Computed values

Li₂CdSiSe₄ (P4̄2₁m); HSE06's gap, shifted by Allen-Heine-Cardona theory (r2SCAN) and a learned potential's expansion (of a structure that only it relaxed); band gap energy Eg at T = 300 K (phonons calculated with r2SCAN): 2.60 eV